Compound & System & Theory & Remark & Result \\
\hline
decomposition of surface-bound CH3C(C)CH to surface-bound CH3C(C)C and hydrogen adatom on Ru(0001) & - & harmonic transition-state theory on r²SCAN+rVV10//rev-vdW-DF2 & the same calculation in rev-vdW-DF2 missed its lab check on barriers & log10(k1/s⁻¹), forward step, T = 200 °C 7.5; log10(k1/s⁻¹), forward step, T = 300 °C 8.5; log10(k1/s⁻¹), forward step, T = 400 °C 9.2; log10 kb (s⁻¹ per site, unit coverages) at 300 °C 8.0 \\
bond scission in Ta(NH2)Br3* to give TaBr3* and NH2* on the N-terminated ε-TaN(10-11) slab & - & harmonic transition-state theory on r²SCAN+rVV10//rev-vdW-DF2 & the same calculation in rev-vdW-DF2 missed its lab check on barriers; an earlier saddle may be higher; further bonds break past the saddle & log10(k1/s⁻¹), forward step, T = 200 °C 5.8; log10(k1/s⁻¹), forward step, T = 300 °C 7.1; log10(k1/s⁻¹), forward step, T = 400 °C 8.0; log10 kb (s⁻¹ per site, unit coverages) at 300 °C 2.3 \\
splitting of Mo(CO)4* into co-products Mo(CO)3* and CO* on the (111) face of molybdenum & - & harmonic transition-state theory on r²SCAN+rVV10//rev-vdW-DF2 & the same calculation in rev-vdW-DF2 missed its lab check on barriers & log10(k1/s⁻¹), forward step, T = 200 °C 12.3; log10(k1/s⁻¹), forward step, T = 300 °C 12.4; log10(k1/s⁻¹), forward step, T = 400 °C 12.5; log10 kb (s⁻¹ per site, unit coverages) at 300 °C 10.2 \\
the reaction SiCl3F* → SiCl3* + F* on Si-terminated Mo5Si3(110) & - & harmonic transition-state theory on r²SCAN+rVV10//rev-vdW-DF2 & the same calculation in rev-vdW-DF2 missed its lab check on barriers & log10(k1/s⁻¹), forward step, T = 200 °C 2.5; log10(k1/s⁻¹), forward step, T = 300 °C 4.2; log10(k1/s⁻¹), forward step, T = 400 °C 5.4; log10 kb (s⁻¹ per site, unit coverages) at 300 °C -0.6; log10 of the reactive sticking coefficient at 300 °C -8.7 \\
dissociation of adsorbed CH2NH2 into adsorbed CH2NH and adsorbed H on the Si-terminated (021) surface of C49-TiSi2 (indexed with a < c < b) & - & harmonic transition-state theory on rev-vdW-DF2 & this method missed its lab check on barriers; the surface itself rearranges & log10(k1/s⁻¹), forward step, T = 200 °C 2.1; log10(k1/s⁻¹), forward step, T = 300 °C 4.0; log10(k1/s⁻¹), forward step, T = 400 °C 5.3; log10 kb (s⁻¹ per site, unit coverages) at 300 °C 3.6 \\
bimolecular surface step on Al/Ni-terminated NiAl(110) that takes Ni(tmeda)Cl2* + Al(CH3)2* to Ni(tmeda)Cl* + Al(CH3)2Cl* & tmeda: tetramethylethylenediamine & harmonic transition-state theory on optB88-vdW//rev-vdW-DF2 & the same calculation in rev-vdW-DF2 missed its lab check on barriers; only an estimate, as no saddle converged; further bonds break past the saddle & log10 of the forward rate constant in s⁻¹ at 200 °C, per site at unit coverages 11.4; log10 of the forward rate constant in s⁻¹ at 300 °C, per site at unit coverages 11.4; log10 of the forward rate constant in s⁻¹ at 400 °C, per site at unit coverages 11.3; log10 kb (s⁻¹ per site, unit coverages) at 300 °C 2.6 \\
reaction Ir(acac)3* → Ir(CH3C(O)CC(CH3)O)(acac)2* + H* on Ir(111) precovered with 15.5 Si per nm² & 1.61 nm² cell, acac: acetylacetonate & harmonic transition-state theory on optB88-vdW//rev-vdW-DF2 & the same calculation in rev-vdW-DF2 missed its lab check on clean surfaces' barriers & log10(k1/s⁻¹), forward step, T = 200 °C 5.9; log10(k1/s⁻¹), forward step, T = 300 °C 6.7; log10(k1/s⁻¹), forward step, T = 400 °C 7.2; log10 of the reactive sticking coefficient at 300 °C -5.2 \\
the reaction C2H5* → CH3* + CH2* on Ni(111) & - & harmonic transition-state theory on rev-vdW-DF2 & this method missed its lab check on barriers & log10(k1/s⁻¹), forward step, T = 200 °C 4.1; log10(k1/s⁻¹), forward step, T = 300 °C 5.8; log10(k1/s⁻¹), forward step, T = 400 °C 7.0; log10 kb (s⁻¹ per site, unit coverages) at 300 °C 5.2 \\
splitting of CH3N(CH2)CH2C(CH2)O* into co-products CH2C(CH2)O* and CH3NCH2* on the (111) face of copper & - & harmonic transition-state theory on optB88-vdW//rev-vdW-DF2 & the same calculation in rev-vdW-DF2 missed its lab check on barriers & log10(k1/s⁻¹), forward step, T = 200 °C 3.0; log10(k1/s⁻¹), forward step, T = 300 °C 4.9; log10(k1/s⁻¹), forward step, T = 400 °C 6.3; log10 kb (s⁻¹ per site, unit coverages) at 300 °C 2.1 \\
dissociation of H from adsorbed AlH2(N(CH3)2), leaving AlH(N(CH3)2)* with H* also adsorbed, on the Al/Co-terminated (110) facet of CoAl & - & harmonic transition-state theory on RPBE//rev-vdW-DF2 & - & log10(k1/s⁻¹), forward step, T = 200 °C 13.0; log10(k1/s⁻¹), forward step, T = 300 °C 13.1; log10(k1/s⁻¹), forward step, T = 400 °C 13.1; log10 kb (s⁻¹ per site, unit coverages) at 300 °C 11.6; log10 of the reactive sticking coefficient at 300 °C 0.0 \\
surface reaction NH3_ads → NH2_ads + H_ads on Rh(111) with 6.0 × 10¹⁴ cm⁻² of preadsorbed NH & surface cell area 1.01 nm² & harmonic transition-state theory on rev-vdW-DF2 & this method missed its lab check on clean surfaces' barriers & log10(k1/s⁻¹), forward step, T = 200 °C 1.9; log10(k1/s⁻¹), forward step, T = 300 °C 3.8; log10(k1/s⁻¹), forward step, T = 400 °C 5.1; log10 kb (s⁻¹ per site, unit coverages) at 300 °C 5.7; log10 of the probability of reaction per impinging gas molecule at 300 °C, provided the layer does not block it -6.4 \\
conversion of adsorbed Ti(NH2)F to adsorbed Ti(HF)(NH) on the N/Ti-terminated TiN(100) surface & - & harmonic transition-state theory on optB88-vdW//rev-vdW-DF2 & the same calculation in rev-vdW-DF2 missed its lab check on barriers; probably too high; only an estimate, as no saddle converged; a reactant or product has no intact minimum & log10(k1/s⁻¹), forward step, T = 200 °C -16.4; log10(k1/s⁻¹), forward step, T = 300 °C -10.9; log10(k1/s⁻¹), forward step, T = 400 °C -7.0 \\